First-principles data

crystal & symmetry & system & theory & remark & result & lab value \\
\hline
KTiF2Cl2 & P4/mmm & - & MACE-MPA-0 (machine-learned potential) & - & C44 5.50 GPa; ν$_{VRH}$ 0.334 & - \\
PtAu2AgIn2 & R3m & - & BLYP & - & D(E) averaged from about 0.2 eV below to about 0.2 eV above E$_{F}$ 0.385 states/eV per atom & - \\
NiAgB2Br8 & P-3m1 & - & r²SCAN & - & near-E$_{F}$ spin polarization -97.47 %; largest atomic spin magnetic moment 0.939 μ_B & - \\
PdNi$_{2}$ & P$\bar{3}$m1, No. 164 & (0001) biaxial strain, ε = +0.75% & MEAM (force field) & - & atomic volume 13 Å3/atom & - \\
Al$_{2}$Se$_{5}$ & C2/m, No. 12 & - & HSE06+D3 & - & computed smallest valence-to-conduction band gap at the same k-point 2.414 eV & - \\
TiSn3S7Te & P3m1 & - & vdW-DF3-opt2 & - & atomic volume 23 Å3/atom & - \\
LuCu$_{2}$O$_{4}$ & I4$_{1}$/a, No. 88 & -2% [001] uniaxial strain & r²SCAN & - & lattice parameter a 5.614 angstrom; c-axis length 9.319 angstrom; density 8.277 g/cm^3; mean distance to the closest neighbouring atom 1.938 angstrom; shortest center-to-vertex distance in the O coordination polyhedron 1.876 angstrom; longest O–neighbour distance in the first coordination sphere 1.880 angstrom & - \\
Cd$_{3}$N$_{2}$ (cadmium nitride) & R$\bar{3}$c, No. 167 & - & MN15-L & - & D(E) averaged from about 0.2 eV below to about 0.2 eV above E$_{F}$ 0.114 states/eV per atom & - \\
NbMn$_{2}$Ga & Fm$\bar{3}$m, No. 225 & - & BEEF-vdW & - & ΔE$_{f}$ -0.2 eV/atom & - \\
γ-MoNi$_{3}$ & - & (001) biaxial strain, ε = +1.6% & PBEsol & - & D(E) averaged from about 0.2 eV below to about 0.2 eV above E$_{F}$ 0.845 states/eV per atom; strain energy 7.920 meV atom⁻¹; mean biaxial stress (tension positive) 6.761 GPa & - \\
C$_{2}$H$_{8}$Cl$_{2}$N$_{4}$S$_{2}$Zn & P$\bar{1}$, No. 2 & - & MACE-MPA-0+D3(BJ) (machine-learned potential) & - & atomic volume 13 Å3/atom & - \\
PtPd3Ni4 & Cm & spins ferromagnetic & PBEsol & - & magnetic moment per atom 0.5 Bohr magnetons per atom & - \\
YCu2BiO2Se2 & Cmm2 & at 10 GPa & r²SCAN & - & longest Y–neighbour distance in the first coordination sphere 2.247 angstrom; volumetric strain -8.809 % & - \\
ZrSnS$_{2}$Se$_{2}$ & - & two-dimensional (2D) nanosheet, -1% in-plane biaxial strain & r²SCAN & - & strain energy 2.322 meV atom⁻¹; mean normal membrane stress (tension positive) -0.857 N/m & - \\
CaAg$_{2}$Si$_{2}$ & I4/mmm, No. 139 & (100) biaxial strain, ε = +1.2% & HSE06 & - & computed energy band gap 0.0 eV & - \\
Ca2AuO2Cl & R-3m & -2% biaxial strain in the (0001) plane & MS0 & - & electron effective mass m* 0.51 m_0 & - \\
Cs$_{3}$TeO$_{4}$F & I4/mcm, No. 140 & - & r²SCAN & doubtful & hole eff. mass (directional harmonic avg.) 2.437 m_0 & - \\
MnCo2Sn & Fm-3m & +0.5% biaxial strain in the (111) plane & r²SCAN & - & magnetic moment per atom 1.3 Bohr magnetons per atom & unstrained MnCo2Sn (Fm-3m): saturation moment per atom = 1.27 μB \\
HfFe$_{4}$Al$_{8}$ & I4/mmm, No. 139 & at 7.5 gigapascals & HSE06 & - & magnetic moment per atom 0.6 Bohr magnetons per atom & - \\
Al4B3P7 & Imm2 & - & r²SCAN & - & electron effective mass m* 0.36 m_0 & - \\
Rb2AgTlF6 & C2/m & - & r²SCAN & - & electron effective mass m* 0.54 m_0 & - \\
Hf$_{3}$Zr$_{3}$GeSi$_{2}$ & P$\bar{6}$2m, No. 189 & +1.5% (11$\bar{2}$0) biaxial strain, out-of-plane dimension fixed & mBEEF & - & computed energy band gap 0.0 eV & - \\
ScMnBr$_{5}$ & C2/c, No. 15 & - & PBEsol+DMFT & - & largest screened d-shell local moment in the paramagnetic phase 4.830 μ_B; highest instantaneous on-site magnetic moment of the d electrons 4.848 μ_B & - \\
AuIn$_{2}$SnBi & P3m1, No. 156 & (0001) biaxial strain, ε = -1.5% & SCAN+rVV10 & - & atomic volume 26 Å3/atom & - \\